Calculated properties

crystal	case	method	remark	number of contacts from film O to electrode Zr, normalized by interface area [per nm²]	shortest O(film)–Zr(electrode) distance [Å]	average O–Zr contact length (O in the film, Zr in the electrode) [Å]
wurtzite ZnO(0001) film sandwiched between Zr-terminated ZrN(111) electrodes under short-circuit conditions	8 cation planes thick, rock-salt ZrN strained to fit the film, single domain, at the interface that the polarization points away from	r2SCAN+rVV10	not checked against measurements; an interface reacted	33.3	2.09	2.10